{"formula": "Ni6Co3S8", "sg": "Imm2, no. 44", "xc": "r2SCAN", "mean atomic volume [Å³ per atom]": 14}
{"formula": "Sr2Sc3Bi4", "sg": "P21/c, no. 14", "xc": "r2SCAN+rVV10", "3d-projected electron count per Sc site in the occupied bands": 1.8, "E_F-referenced center of mass of the occupied Sc 3d partial DOS [eV]": -2.07, "6s-projected electron count per Bi site in the occupied bands": 1.7, "E_F-referenced center of mass of the occupied Bi 6s partial DOS [eV]": -11.30, "6p-projected electron count per Bi site in the occupied bands": 4.3, "E_F-referenced center of mass of the occupied Bi 6p partial DOS [eV]": -2.83}